Q: What does PBEsol give for ZnMgSe$_2$ (Cm) (Cm order)?
A: The mean electron effective mass is 0.14 m_e.

Q: What does r2SCAN give for YInGaN3 (Imm2)?
A: The mean electron effective mass is 0.12 m_e.

Task: estimate the BLYP result for GaAlBP$_3$ (Imm2) (on the lattice of InAlBP3) (remark: doubtful).
Answer: mean electron effective mass 0.35 m_e

Task: estimate the r2SCAN result for calcium thiosilicate (P2$_1$/m).
Answer: mean electron effective mass 0.64 m_e

Q: What does PBEsol give for Li$_2$YScS$_4$ (P2/m) (remark: doubtful)?
A: The mean electron effective mass is 0.51 m_e.

Task: estimate the r2SCAN+rVV10 result for Y6ScGaN8 (P2/m) (remark: doubtful).
Answer: mean electron effective mass 0.25 m_e

Task: estimate the r2SCAN+SOC result for YInOSe2 (P4/nmm) (remark: doubtful).
Answer: mean electron effective mass 2.19 m_e

Task: estimate the PBEsol result for MgZnNa$_4$Si$_2$Se$_8$ (Amm2) (at 3 GPa).
Answer: mean electron effective mass 0.21 m_e

Task: estimate the r2SCAN result for ZnSe (P42/mnm) (-1.5% biaxial strain in the (100) plane).
Answer: mean electron effective mass 0.14 m_e
In the lab, unstrained ZnSe (F-43m) shows an electron mass of 0.16 m_e (298 K, density-of-states).

Q: What does PBEsol give for MgCd2SSe2 (Cmc21)?
A: The mean electron effective mass is 0.14 m_e.

Task: estimate the r2SCAN+D3(BJ) result for C$_{12}$H$_6$N$_2$O$_2$S (P2$_1$/c) (at 6 GPa) (remark: doubtful: the cell isn't fully relaxed).
Answer: mean electron effective mass 3.29 m_e

Task: estimate the r2SCAN result for Cs$_4$CdZnGe$_2$ (C2/m) (-1.5% biaxial strain in the (001) plane).
Answer: mean electron effective mass 0.52 m_e